| Compound | Symmetry | Functional | Electronic density of states near the Fermi level (within about 0.4 eV) [states/eV per atom] |
|---|---|---|---|
| CaPdAgSn₂ | C2 | optB88-vdW | 0.415 |